According to r²SCAN, Ba3CrS5 (P63/mcm) (anion: S) has an energy change on hydrolysis to give H2S of -0.16 eV per H₂O.